1. CuInPI (11-20) in #160, 14.5 Å thick film: PBEsol theoretical smallest direct gap 0.856 eV
2. CdHgS2 in Pmn21: HSE06@PBE theoretical smallest direct gap 1.158 eV